Computed values

crystal  symmetry  theory  bulk elastic modulus [GPa]
CuAgGa4As2Te4  C222  optPBE-vdW  47